DFT results

Compound  System  Method  Remark  Thermochemical threshold Eth(0 K) [eV]
gas-phase dissociative electron attachment e⁻ + PGMEA → CH3OCH2C(CH3)OC(O)CH3⁻ (as loosely held pieces) + H  parent molecule: 1-methoxy-2-propyl acetate  ωB97M-V//ωB97X-D3(BJ)  not checked against measurements  2.86
gas-phase dissociative ionization e⁻ + GaEt2Cl → GaEt2 + Cl⁺ + 2 e⁻  -  r2SCAN-D4//ωB97X-D3(BJ)  not checked against measurements  17.72
gas-phase ion-pair formation e⁻ + Me2S2 → CH3SS⁻ + CH3⁺ + e⁻  parent molecule: dimethyl disulfide  B2GP-PLYP-D3(BJ)//ωB97X-D3(BJ)  not checked against measurements  10.51
F atom elimination from MoOF3 upon gas-phase electron capture to leave the MoOF2⁻ anion  -  B2GP-PLYP-D3(BJ)//ωB97X-D3(BJ)  not checked against measurements  3.01
the gas-phase dissociative electron attachment e⁻ + BCl2(OMe) → BCl(OMe)⁻ + Cl  -  B2GP-PLYP-D3(BJ)//ωB97X-D3(BJ)  not checked against measurements  4.27
gas-phase dissociative ionization e⁻ + Ru(EtCp)Me(CO) → RuMe(CO)⁺ + EtCp + 2 e⁻  -  PBE0-D3(BJ)//ωB97X-D3(BJ)  not checked against measurements  11.15
dissociative electron attachment to gas-phase SnFBr yielding F⁻ and SnBr  -  r2SCAN-D4//ωB97X-D3(BJ)  not checked against measurements  1.78
gas-phase ion-pair dissociation e⁻ + CF3CHF → C2HF3⁺ + F⁻ + e⁻  parent molecule: 1,2,2,2-tetrafluoroethyl radical  CCSD(T)//ωB97X-D3(BJ)  not checked against measurements  9.58
gas-phase ion-pair dissociation e⁻ + CoH(CO)2 → Co(CO)2⁺ + H⁻ + e⁻  -  PBE0-D3(BJ)//ωB97X-D3(BJ)  not checked against measurements  8.43
gas-phase dissociative ionization e⁻ + BH2(tBu) → BH2⁺ + tBu + 2 e⁻  -  B2GP-PLYP-D3(BJ)//ωB97X-D3(BJ)  not checked against measurements  12.18
gas-phase ion-pair dissociation e⁻ + LaH2(OH) → LaH(OH)⁺ + H⁻ + e⁻  -  PBE0-D3(BJ)//ωB97X-D3(BJ)  not checked against measurements  7.43
the gas-phase ion-pair formation e⁻ + InHMeCl → InHMe⁺ + Cl⁻ + e⁻  -  PBE0-D3(BJ)//ωB97X-D3(BJ)  not checked against measurements  6.93
OH⁻ formation via Au atom loss upon electron attachment to gas-phase Au(OH)  -  r2SCAN-D4//ωB97X-D3(BJ)  not checked against measurements  0.87
reaction CH2SH(g) + e⁻ → CH2⁺(g) + SH⁻(g) + e⁻  parent molecule: sulfanylmethyl radical  PBE0-D3(BJ)//ωB97X-D3(BJ)  not checked against measurements  12.16
gas-phase dissociative ionization e⁻ + GaH(NEtMe) → Ga(NEtMe)⁺ + H + 2 e⁻  -  r2SCAN-D4//ωB97X-D3(BJ)  not checked against measurements  8.69
the gas-phase dissociative ionization e⁻ + CH2FBr → CHFBr⁺ + H + 2 e⁻  -  PBE0-D3(BJ)//ωB97X-D3(BJ)  -  12.42
gas-phase dissociative electron attachment e⁻ + Ge(OMe)2 → Ge(OMe) + OCH3⁻  -  r2SCAN-D4//ωB97X-D3(BJ)  not checked against measurements  2.39
gas-phase ion-pair formation e⁻ + AsHMe → AsMe⁺ + H⁻ + e⁻  -  PBE0-D3(BJ)//ωB97X-D3(BJ)  not checked against measurements  10.85
the gas-phase dissociative electron attachment e⁻ + Ir(Me-amd)(CO) → Ir(CO) + Me-amd⁻  Me-amd: N,N'-dimethylacetamidinato  r2SCAN-D4//ωB97X-D3(BJ)  not checked against measurements  1.92
SiH2Cl + Cl⁺ + 2e⁻ channel in the electron ionization of gas-phase SiH2Cl2  -  PBE0-D3(BJ)//ωB97X-D3(BJ)  not checked against measurements  17.59
gas-phase DEA channel ReO2(NH2) + e⁻ → ReO2⁻ + NH2  -  B2GP-PLYP-D3(BJ)//ωB97X-D3(BJ)  not checked against measurements  2.38
the gas-phase dissociative electron attachment e⁻ + BBr3 → BBr2⁻ + Br  -  B2GP-PLYP-D3(BJ)//ωB97X-D3(BJ)  not checked against measurements  2.70
the gas-phase dissociative ionization e⁻ + SnCl3Br → SnCl3⁺ + Br + 2 e⁻  -  PBE0-D3(BJ)//ωB97X-D3(BJ)  not checked against measurements  11.68
gas-phase dissociative ionization e⁻ + SnMe2F → SnMe2 + F⁺ + 2 e⁻  -  PBE0-D3(BJ)//ωB97X-D3(BJ)  not checked against measurements  21.43
the gas-phase dissociative electron attachment e⁻ + PCl2(NEt2) → PCl2 + NEt2⁻  -  ωB97M-V//ωB97X-D3(BJ)  not checked against measurements  2.46
dissociative electron attachment to gas-phase MoO2Br yielding Br⁻ and MoO2  -  CCSD(T)//ωB97X-D3(BJ)  not checked against measurements; some of this molecule's thresholds have a large triples correction  0.72
gas-phase dissociative ionization e⁻ + PbMe4 → PbMe3 + CH3⁺ + 2 e⁻  -  PBE0-D3(BJ)//ωB97X-D3(BJ)  not checked against measurements  12.36
Cl atom elimination from CoCl2Br upon gas-phase electron capture to leave the CoClBr⁻ anion  -  B2GP-PLYP-D3(BJ)//ωB97X-D3(BJ)  not checked against measurements  -1.09
the gas-phase dissociative ionization e⁻ + ZnCl2(NMe3) → ZnCl2⁺ + NMe3 + 2 e⁻  -  B2GP-PLYP-D3(BJ)//ωB97X-D3(BJ)  not checked against measurements  12.83
gas-phase dissociative electron attachment e⁻ + RhMe → Rh + CH3⁻  -  ωB97M-V//ωB97X-D3(BJ)  not checked against measurements; a ground state's spin is unsure; an atom's spin-orbit lowering may be too small  2.39
gas-phase dissociative electron attachment e⁻ + SiF2(SMe) → SiF(SMe) + F⁻  -  PBE0-D3(BJ)//ωB97X-D3(BJ)  not checked against measurements  1.40
gas-phase dissociative electron attachment e⁻ + nPr → C2H5⁻ + CH2  parent molecule: propyl radical  B2GP-PLYP-D3(BJ)//ωB97X-D3(BJ)  not checked against measurements  4.46